{"formula": "amorphous In-Ga-Zn-O (In:Ga:Zn = 4:1:1)", "case": "In atom (bonded to 6 O; 3.70 Å from the defect) at an O vacancy holding one H (charge -1; as H on metal; the missing O was bonded to 1 In and 2 Ga; nearest metals Zn at 1.7 Å, In at 1.8 Å, In at 2.3 Å, In at 2.4 Å and Ga at 3.5 Å)", "xc": "HSE06 on r2SCAN geometries", "remark": "such values missed their lab check, which had only other elements; a learned potential made the glass; metals trap two of the electrons, and in HSE06 such forms are almost never as stable as charge +1", "quadrupole coupling C_Q of ¹¹⁵In [MHz]": -171}
{"formula": "amorphous In-Ga-Zn oxide (In:Ga:Zn = 2:3:1)", "case": "In atom (bonded to 6 O; 3.79 Å from the defect) at an O vacancy holding one H (charge +1; as H on metal; the missing O was bonded to 1 In and 2 Ga; nearest metals Ga at 1.8 Å, In at 2.2 Å, Ga at 2.9 Å, Ga at 3.4 Å and Ga at 3.6 Å)", "xc": "LAK on r2SCAN geometries", "remark": "such values missed their lab check, which had only other elements; a learned potential made the glass; includes a lasting rearrangement of the glass", "quadrupole coupling C_Q of ¹¹⁵In [MHz]": -220}
{"formula": "amorphous In-Ga-Zn-O (In:Ga:Zn = 2:1:1)", "case": "In atom (bonded to 5 O at 2.02 to 2.23 Å), defect-free quenched configuration #6", "xc": "LAK on r2SCAN geometries", "remark": "such values missed their lab check, which had only other elements; a learned potential made the glass", "quadrupole coupling C_Q of ¹¹⁵In [MHz]": 269}
{"formula": "amorphous In-Ga mixed oxide with a molar In-to-Ga ratio of 1:2", "case": "In atom (with a share of the trapped electrons; neighbours O at 2.02, 2.12 and 2.19 Å; nearest metal Ga at 2.54 Å; 2.08 Å from the defect) at an O vacancy (charge 0; the missing O was bonded to 1 In and 2 Ga; nearest metals Ga at 1.4 Å, Ga at 2.0 Å, In at 2.1 Å, Ga at 3.4 Å and Ga at 3.4 Å)", "xc": "HSE06 on r2SCAN geometries", "remark": "such values missed their lab check, which had only other elements; a learned potential made the glass", "quadrupole coupling C_Q of ¹¹⁵In [MHz]": -502, "field-gradient asymmetry η": 0.16}
{"formula": "amorphous InGaZnO4 generated with a cooling rate of 3 K/ps", "case": "In atom (bonded to 6 O; to 5 O without the defect; 3.60 Å from the defect) at interstitial H (charge -1; as a hydroxyl; nearest metals Zn at 2.5 Å, Zn at 2.6 Å, Ga at 2.7 Å, Zn at 2.8 Å and Ga at 3.2 Å)", "xc": "r²SCAN", "remark": "such values missed their lab check, which had only other elements; a learned potential made the glass; metals trap two of the electrons, and in HSE06 such forms are almost never as stable as charge +1; includes a lasting rearrangement of the glass", "quadrupole coupling C_Q of ¹¹⁵In [MHz]": -148, "field-gradient asymmetry η": 0.39}
{"formula": "amorphous In-Ga-Zn-O (In:Ga:Zn = 3:1:2)", "case": "In atom (bonded to 5 O at 2.06 to 2.31 Å), defect-free quenched configuration #5", "xc": "r²SCAN", "remark": "such values missed their lab check, which had only other elements; a learned potential made the glass; the sign means little, as η is near 1", "quadrupole coupling C_Q of ¹¹⁵In [MHz]": 122, "field-gradient asymmetry η": 0.91}
{"formula": "amorphous In-Ga-Zn-O (In:Ga:Zn = 3:1:1)", "case": "In atom (bonded to 5 O; 2.63 Å from the defect) at interstitial H (charge +1; as a hydroxyl; nearest metals In at 2.6 Å, In at 2.7 Å, Zn at 2.9 Å, In at 2.9 Å and In at 3.1 Å)", "xc": "r²SCAN", "remark": "such values missed their lab check, which had only other elements; a learned potential made the glass; the sign means little, as η is near 1", "quadrupole coupling C_Q of ¹¹⁵In [MHz]": 212, "field-gradient asymmetry η": 1}
{"formula": "amorphous In-Ga mixed oxide with a molar In-to-Ga ratio of 3:1", "case": "In atom (bonded to 6 O; 3.47 Å from the defect) at interstitial H (charge +1; as a hydroxyl; nearest metals Ga at 2.4 Å, In at 2.5 Å, Ga at 2.5 Å, In at 2.5 Å and In at 2.6 Å)", "xc": "HSE06 on r2SCAN geometries", "remark": "such values missed their lab check, which had only other elements; a learned potential made the glass; the structure isn't a minimum in HSE06", "quadrupole coupling C_Q of ¹¹⁵In [MHz]": -164}
{"formula": "amorphous In-Ga mixed oxide with a molar In-to-Ga ratio of 1:1", "case": "In atom (bonded to 5 O; 2.62 Å from the defect) at interstitial H (charge -1; as a hydroxyl; nearest metals In at 2.6 Å, In at 2.7 Å, Ga at 2.8 Å, In at 2.8 Å and In at 3.0 Å)", "xc": "r²SCAN", "remark": "such values missed their lab check, which had only other elements; a learned potential made the glass; the structure isn't a minimum in HSE06; metals trap two of the electrons, and in HSE06 such forms are almost never as stable as charge +1; includes a lasting rearrangement of the glass; the sign means little, as η is near 1", "quadrupole coupling C_Q of ¹¹⁵In [MHz]": 295, "field-gradient asymmetry η": 0.98}
{"formula": "amorphous In-Ga-Zn oxide (In:Ga:Zn = 10:1:1)", "case": "In atom (bonded to 6 O; 3.82 Å from the defect) at interstitial H (charge -1; as a hydroxyl; nearest metals Zn at 2.5 Å, In at 2.6 Å, In at 2.7 Å, In at 3.4 Å and In at 3.6 Å)", "xc": "HSE06 on r2SCAN geometries", "remark": "such values missed their lab check, which had only other elements; a learned potential made the glass; it may ionize in a larger cell; metals trap two of the electrons, and in HSE06 such forms are almost never as stable as charge +1; includes a lasting rearrangement of the glass", "quadrupole coupling C_Q of ¹¹⁵In [MHz]": 217}
{"formula": "amorphous In-Zn mixed oxide with a molar In-to-Zn ratio of 1:2", "case": "In atom (with a share of the trapped electrons; neighbours O at 2.13, 2.25, 2.28 and 2.32 Å; nearest metal Zn at 2.62 Å; 4.24 Å from the defect) at interstitial H (charge -1; as a hydroxyl; nearest metals Zn at 2.5 Å, Zn at 2.5 Å, Zn at 2.6 Å, Zn at 2.6 Å and In at 2.7 Å)", "xc": "HSE06 on r2SCAN geometries", "remark": "such values missed their lab check, which had only other elements; a learned potential made the glass; it may ionize in a larger cell; metals trap two of the electrons, and in HSE06 such forms are almost never as stable as charge +1", "quadrupole coupling C_Q of ¹¹⁵In [MHz]": -375, "field-gradient asymmetry η": 0.21}
{"formula": "amorphous In-Ga-Zn-O (In:Ga:Zn = 1:1:2)", "case": "In atom (with a share of the trapped electrons; neighbours O at 2.12, 2.16, 2.19 and 2.48 Å; nearest metal Zn at 2.58 Å; 1.81 Å from the defect) at an O vacancy (charge 0; the missing O was bonded to 3 In and 1 Zn; nearest metals In at 1.8 Å, Zn at 1.8 Å, In at 2.2 Å, In at 2.9 Å and Zn at 3.7 Å)", "xc": "HSE06 on r2SCAN geometries", "remark": "such values missed their lab check, which had only other elements; a learned potential made the glass", "quadrupole coupling C_Q of ¹¹⁵In [MHz]": -335, "field-gradient asymmetry η": 0.09}
{"formula": "amorphous In-Ga-Zn-O (In:Ga:Zn = 1:3:2)", "case": "In atom (bonded to 5 O at 2.08 to 2.30 Å), defect-free quenched configuration #5", "xc": "r²SCAN", "remark": "such values missed their lab check, which had only other elements; a learned potential made the glass; the sign means little, as η is near 1", "quadrupole coupling C_Q of ¹¹⁵In [MHz]": -272, "field-gradient asymmetry η": 0.94}
{"formula": "In2O3 in the amorphous state", "case": "In atom (neighbours O at 2.09, 2.15, 2.21, 2.30 and 2.49 Å; H at 1.75 Å; nearest metal In at 3.12 Å; 1.75 Å from the defect) at interstitial H (charge -1; as H on metal; nearest metals In at 1.8 Å, In at 2.3 Å, In at 2.5 Å, In at 2.5 Å and In at 3.2 Å)", "xc": "r²SCAN", "remark": "such values missed their lab check, which had only other elements; a learned potential made the glass; usually not the lowest form at this charge", "quadrupole coupling C_Q of ¹¹⁵In [MHz]": -341, "field-gradient asymmetry η": 0.33}
{"formula": "amorphous In-Ga-Zn-O (In:Ga:Zn = 5:1:6)", "case": "In atom (bonded to 6 O; to 5 O without the defect; 2.75 Å from the defect) at an O vacancy holding two H (charge +2; as one H on metal and a hydroxyl; the missing O was bonded to 1 In and 3 Zn; nearest metals Zn at 1.8 Å, In at 2.0 Å, Zn at 2.4 Å, Zn at 2.4 Å and In at 3.6 Å)", "xc": "HSE06 on r2SCAN geometries", "remark": "such values missed their lab check, which had only other elements; a learned potential made the glass; includes a lasting rearrangement of the glass", "quadrupole coupling C_Q of ¹¹⁵In [MHz]": 117}
{"formula": "amorphous In-Ga-Zn oxide (In:Ga:Zn = 1:1:4)", "case": "In atom (bonded to 6 O; 2.57 Å from the defect) at interstitial H (charge +1; as a hydroxyl; nearest metals Zn at 2.3 Å, Zn at 2.5 Å, Zn at 2.5 Å, In at 2.6 Å and Ga at 2.7 Å)", "xc": "r²SCAN", "remark": "such values missed their lab check, which had only other elements; a learned potential made the glass", "quadrupole coupling C_Q of ¹¹⁵In [MHz]": -195, "field-gradient asymmetry η": 0.87}